Simulation summary

| formula | space group | case | method | remark | result |
|---|---|---|---|---|---|
| α-Al2O3 | R-3c | Ca on Al's site next to Hf on Al's site, charge +2, spin 1, about C1 symmetry, nucleus: O with 4 Al at 1.87 to 2.20 Å and 1 O at 2.14 Å, with the most spin | hybrid DFT (HSE06) | - | smallest-magnitude principal value of the ¹⁷O hyperfine tensor 14.7 MHz; ¹⁷O principal hyperfine coupling constant (middle by magnitude) 14.8 MHz; ¹⁷O A-tensor eigenvalue of largest magnitude -114 MHz; core correction A_1c to the ¹⁷O Fermi-contact hyperfine coupling 36.2 MHz |
| sinoite (disilicon dinitride oxide) | - | substitutional P on the Si site (PSi), net spin 0 μB at charge +1 and 1 μB at charge 0 | hybrid DFT (HSE06) | one charge is never the lowest (negative U); such barriers missed their lab check, and real ones can be far lower | E_b,p (classical, CC diagram, q = 0 before capture) 0.97 eV |
| bare MgO(100) | - | ligand transfer O* + PF5 → O-PF4* + F*, which hands F to a top Mg atom (originally bonded to 5 O), 1.41 nm² cell | r²SCAN+rVV10 | not checked against measurements; a higher saddle may lie on the way; a lower path may exist; the saddle covers only part of the step; the saddle may be that of another motion | ΔE‡ relative to the adsorbed state 2.54 eV; transition-state energy relative to the separated reactants -0.36 eV |
| ordered Ga0.75Al0.25P | P-43m | substitutional Ag on the Ga site (AgGa), an ordered alloy | DFT (r2SCAN) | - | net atomic charge of Ag from Bader analysis, defect charge state +1 0.21 e; net atomic charge of Ag from Bader analysis, defect charge state -2 0.10 e |